First-principles data

When Al-site vanadium in 2H-AlN (charge +1, spin 1/2, about Cs symmetry, nucleus: Al with 4 N at 1.87 to 1.92 Å, 3.14 Å from the atom with the most spin, mean of 2 alike) is calculated with DD-PBE0 on HSE06 geometries (remark: sensitive to the k-mesh), the quadrupole coupling eQVzz/h of ²⁷Al is 4.21 MHz and the net spin on the atom (in its Voronoi cell) is 0.003 electrons.
We ran HSE06 hybrid DFT on Ni_i in α-Al2O3 (charge +2, spin 1, about S6 symmetry, nucleus: Al with 6 O at 1.83 to 2.03 Å, 3.69 Å from the atom with the most spin, mean of 6 alike) and found that its quadrupole coupling eQVzz/h of ²⁷Al is 2.76 MHz, its field-gradient asymmetry η is 0.76, its net spin on the atom (in its Voronoi cell) is 0.002 electrons and its net p spin on the atom (in its PAW sphere) is 0.001 electrons.